Computed values

DFT-PBEsol gives a (1 0 0)-oriented surface of BaMg2Ga6 (Immm) (6.5 Å thick film) a N(E) within ~0.2 eV of E_F of 0.530 states/eV per atom.